DFT results

Within PBE0-D3(BJ)//ωB97X-D3(BJ), the TiH + F⁻ channel of DEA to gaseous TiHF (remark: not checked against measurements) is found to have a thermochemical threshold E_th(0 K) of 2.94 eV. the gas-phase dissociative electron attachment e⁻ + PCl2(SMe) → PCl(SMe)⁻ + Cl was studied in ωB97M-V//ωB97X-D3(BJ) (remark: not checked against measurements), where its thermochemical threshold E_th(0 K) equals 1.58 eV.